Calculated properties

InAlP2 (space group P-4m2), Zr on In's site by HSE06 => d_NN(Zr–P) at q = +1 2.53 Å, distance of the Zr atom from the lattice site, charge +1 0.02 Å, d_NN(Zr–P) at q = -1 2.54 Å, distance of the Zr atom from the lattice site, charge -1 0.01 Å